Pca2₁ ZrO₂ with 6.25% Ge on the cation sites, (001) film at +1% biaxial strain, one quasi-random Zr30Ge2O64 cell, single domain, axis 1 the long one and 3 along the polarization as counted from fluorite / DFT-r2SCAN (remark: not checked against measurements) / piezoelectric constant d33,f of a clamped film (along its normal): -5.58 pm/V
orthorhombic (oIII, Pca2_1) HfO₂ with 3.12% of its oxygen sites left vacant without charge compensation, (001) film at +2% biaxial strain, Hf32O62 cell, single domain, axis 1 the long one and 3 along the polarization as counted from fluorite / DFT (LDA) (remark: not checked against measurements) / piezoelectric constant d33,f of a clamped film (along its normal): -7.07 pm/V
Pca2₁ ZrO₂ with 6.25% Ce on the cation sites, (111) film at -1% biaxial strain, one quasi-random Zr30Ce2O64 cell, single domain, axis 1 the long one and 3 along the polarization as counted from fluorite / r²SCAN+rVV10 (remark: not checked against measurements) / piezoelectric constant d33,f of a clamped film (along its normal): -3.57 pm/V
wurtzite GaN with 50% Sc on the cation sublattice, (0001) film at 0% biaxial strain, one quasi-random Ga24Sc24N48 cell, single domain / r²SCAN+rVV10 (remark: this method missed its lab check) / piezoelectric constant d33,f of a clamped film (along its normal): 18.40 pm/V
wurtzite AlN with 33.3% Lu on the cation sublattice, (0001) film at +1% biaxial strain, one quasi-random Al32Lu16N48 cell, single domain / r²SCAN+rVV10 (remark: this method missed its lab check) / piezoelectric constant d33,f of a clamped film (along its normal): 11.48 pm/V
Ba-doped polar orthorhombic ZrO₂ (Pca2₁) with Ba on 3.12% of cation sites and charge-compensating vacancies on 1.56% of O sites, (111) film at -1% biaxial strain, one quasi-random Zr31BaO63 cell, single domain, axis 1 the long one and 3 along the polarization as counted from fluorite / DFT (LDA) (remark: not checked against measurements) / piezoelectric constant d33,f of a clamped film (along its normal): -3.25 pm/V
wurtzite GaN with 58.3% Sc on the cation sublattice, stress-free, one quasi-random Sc28Ga20N48 cell, single domain / DFT-HSE06 (remark: the same calculation in r2SCAN+rVV10 missed its lab check) / piezoelectric constant d33,f of a clamped film (along c): 32.69 pm/V
wurtzite Al0.75Sc0.25N with B on 8.33% of the cation sites, (0001) film at +1% biaxial strain, one quasi-random Al32Sc12B4N48 cell, single domain / DFT (LDA) (remark: the same calculation in r2SCAN+rVV10 missed its lab check) / piezoelectric constant d33,f of a clamped film (along its normal): 14.50 pm/V
wurtzite GaN with 16.7% B on the cation sublattice, (0001) film at -1% biaxial strain, one quasi-random Ga40B8N48 cell, single domain / DFT-PBEsol (remark: the same calculation in r2SCAN+rVV10 missed its lab check; functionals disagree widely) / piezoelectric constant d33,f of a clamped film (along its normal): -0.37 pm/V
wurtzite ZnO with 66.7% Mg on the cation sublattice, (0001) film at -3% biaxial strain, one quasi-random Mg32Zn16O48 cell, single domain / DFT (LDA) (remark: the same calculation in r2SCAN+rVV10 missed its lab check) / piezoelectric constant d33,f of a clamped film (along its normal): 4.82 pm/V
Ba-doped polar orthorhombic HfO₂ (Pca2₁) with Ba on 3.12% of cation sites and charge-compensating vacancies on 1.56% of O sites, (001) film at -2% biaxial strain, one quasi-random Hf31BaO63 cell, single domain, axis 1 the long one and 3 along the polarization as counted from fluorite / r²SCAN+rVV10 (remark: not checked against measurements) / piezoelectric constant d33,f of a clamped film (along its normal): -2.19 pm/V
wurtzite GaN with 33.3% La on the cation sublattice, (0001) film at -1% biaxial strain, one quasi-random Ga32La16N48 cell, single domain / DFT-r2SCAN (remark: the same calculation in r2SCAN+rVV10 missed its lab check) / piezoelectric constant d33,f of a clamped film (along its normal): 2.88 pm/V